{"formula": "CoZrN2Cl", "sg": "F222", "case": "+2.4% biaxial strain in the (001) plane", "xc": "DFT (PBEsol)", "remark": "doubtful", "E(ε) − E(0) [meV/atom]": 5.891}
{"formula": "W3MoGeSi7", "sg": "I4mm", "xc": "DFT (PBEsol)", "remark": "doubtful: it includes the strain energy of another functional's geometry", "ΔE_f [eV atom⁻¹]": -0.42}
{"formula": "ScPdSn", "sg": "F-43m", "xc": "DFT-LDA", "elastic stiffness c44 [GPa]": 33.63, "Hill-averaged Poisson ratio": 0.356, "polycrystalline longitudinal sound velocity [km/s]": 4.702, "polycrystalline shear wave velocity [km/s]": 2.222, "Debye temperature derived from elastic moduli [K]": 272.2}
{"formula": "hafnium titanate (HfTiO4)", "sg": "I-4m2", "xc": "DFT (PBE)", "cell volume per atom [Å³ per atom]": 13.1}
{"formula": "CrMoN2", "sg": "P-3m1", "case": "on the lattice of NbMoN2", "xc": "AM05", "net magnetic moment μ [μB/atom]": 0.00}
{"formula": "RuBi2", "sg": "Pnnm", "xc": "PET-MAD-S 1.6 (machine-learned potential)", "softest optical mode frequency at q = 0 (negative if unstable) [cm^-1]": 67.14}
{"formula": "LiInBr2I2", "sg": "P2/m", "xc": "MACE-MPA-0+D3(BJ) (machine-learned potential)", "cell volume per atom [Å³ per atom]": 30.3}
{"formula": "MgCd2SnO4", "sg": "Amm2", "case": "+2% uniaxial strain along [010], other dimensions held", "xc": "LAK", "m_h* (harmonic average over directions) [m₀]": 0.760}